Computed values

* Na3SbSe3 (P2_13, cubic), (100)-oriented surface: r²SCAN+rVV10 (remark: about 0.6 eV more on a face of like energy) CBM depth below vacuum (semi-local functional) 2.61 eV, VBM depth below vacuum (semi-local functional) 4.93 eV
* Bi3O2Se3 (I4/mmm, tetragonal), interstitial Fe (Fe_i): the study of a defect (r²SCAN+rVV10, against HSE06's band edges) E_form (mid-gap Fermi level, growth conditions favoring the defect) 1.70 eV, ΔEf of the interstitial (EF at mid-gap, μ of the pure element) -0.10 eV
* Ga2MgAs2 (R-3m, rhombohedral): DFT-r2SCAN lowest energy change on exchanging the positions of two dissimilar atoms 1.30 eV
* HfSeS (P3m1, trigonal), (11-20)-oriented surface: r²SCAN+rVV10 surface energy 1.0 J m⁻²
* Cd4TeS3 (I-42m): the study of doping limits (r²SCAN, against HSE06's band edges) p-type pinning level E_pin − E_VBM 0.05 eV, n-type Fermi-level pinning position below the conduction band edge -0.81 eV, larger of the doping-limit offsets EC − E_lim(n) and E_lim(p) − EV 0.05 eV
* Zn3Se2S (Cc, monoclinic): r²SCAN+rVV10 relative area of the most exposed facet family in the Wulff construction 33 %, sphericity (Wulff construction) 0.905
* AlMoHf (Imma, orthorhombic), (213)-oriented surface: DFT-r2SCAN surface energy 2.3 J m⁻²
* SnK3Te3 (P2_1/c, monoclinic): r²SCAN+rVV10 bulk modulus 16 GPa
* NiCs2O2 (I4/mmm, tetragonal), start: r²SCAN: spin-polarised G0W0@r²SCAN lowest empty d level relative to the conduction band minimum (G0W0 on top of r²SCAN) 0.00 eV
* Al2MgGeN4 (I-42m, tetragonal): a search for surface states (r²SCAN) (remark: may differ on a face or cut of like energy) calculated energy depth to which empty surface states extend into the bandgap 0.72 eV, calculated energy by which filled surface states extend into the bandgap 0.65 eV, calculated energy range of the band gap covered by surface states 1.37 eV
* Ga31RuSb24As8 (Cm, monoclinic): r²SCAN+rVV10 G 35 GPa, E-modulus 88 GPa
* cubic La2O3 (Ia-3): DFT-r2SCAN magnetization M 0.0 μB/atom
* Zr16CuPb15O48 (P1, triclinic): DFT-HSE06 calculated band gap 3.5 eV
* GaNa2BO4 (I-4, tetragonal): DFT-HSE06 calculated band gap 5.7 eV
* InGeO3 (P-31m, trigonal): DFT-r2SCAN mass density 5.35 g/cm3, E_hull (compound itself excluded from the hull) 84 meV/atom, E_coh 4.60 eV atom⁻¹
* Al2Ca4Si2O11 (C2, monoclinic): DFT-r2SCAN position of the hole polaron level relative to the valence band edge 2.03 eV, self-trapping energy of the hole polaron 0.83 eV